First-principles data

GGA-PBEsol run on ilmenite (TiFeO3) finished: density of states within about 0.4 eV of the Fermi level = 0.387 states/eV per atom, spin polarisation near the Fermi level = -99.58 %, largest spin moment on one atom = 3.542 μB [expt.: ordered moment 4 μB (for Fe, approximate, neutron diffraction)]
GGA-PBE run on Al2CS (R3m) finished: volume = 15.7 Å³ per atom
PBEsol0 run on Rb2GeS3 (C2/m) finished: theoretical widest gap near the Fermi level = 4.011 eV, theoretical gap between filled and empty levels = 4.011 eV
PW91 run on LiAsSe2 (Cc), (010) surface, 13.5 Å film finished: electron affinity = 4.49 eV
GGA-PBE run on orthorhombic MgGeN2 (Pna2_1), (100) surface plane, 13.7 Å film finished: ionization potential = 4.82 eV
optB88-vdW run on TiSSe, Cl_Se defect in a sheet, 1 in 12 (remark: doubtful: it includes the strain energy of another functional's geometry) finished: substitution energy = -1.18 eV
revTPSS run on ordered Sn0.2Si0.1Ge0.7 (Cm) finished: density of states within about 0.4 eV of the Fermi level = 0.055 states/eV per atom
GGA-PBE run on MnTiO3 (R3c) finished: lattice constant a = 5.181 Å, lattice constant c = 14.02 Å [expt.: a = 5.205, c = 13.699 Å (II, 298 K)]
HSE06+D3(BJ) run on ordered BiSbSe1.5Te1.5 (Pm), isolated sheet, 2 layers (remark: doubtful) finished: electron affinity = 4.66 eV
PET-OMat-S (machine-learned potential) run on ZrSi5C6 (R3), neutral V_C defect (site 4 of 4), 24-atom cell, from the pure elements finished: formation energy = 2.83 eV
DFT-LDA run on InTe (P6_3/mmc), Cd_In defect, under -1.2% of biaxial strain in the (0001) plane, 1 in 16 (remark: doubtful) finished: net spin moment of the cell = 0.407 μB, largest spin moment on one atom = 0.028 μB
GGA-PBEsol run on MnFePdNi (P4mm) (remark: without LO-TO splitting) finished: highest zone-center phonon frequency = 266 cm⁻¹
PBE+D3(BJ) run on ordered In0.25Ga0.75Se0.75S0.25 (P3m1) finished: lattice constant a = 3.786 Å, lattice constant c = 15.97 Å
rev-vdW-DF2 run on ordered MoS0.75Te0.5Se0.75 (Pm) finished: density = 6.464 g/cm³, mean distance to the nearest neighbour = 2.495 Å, lattice constant a = 5.712 Å, lattice constant b = 3.309 Å, lattice constant c = 13.21 Å, β of the conventional cell = 90.39 °
GGA-PBEsol run on ordered Al0.5Ga1.5O3 (Cm), neutral V_O defect (site 6 of 6), 30-atom cell finished: mean outward shift of the defect site's first shell of neighbours = -0.035 Å, largest shift of a host atom = 0.404 Å
GGA-PBEsol run on PtSe2, sheet finished: electron affinity = 4.32 eV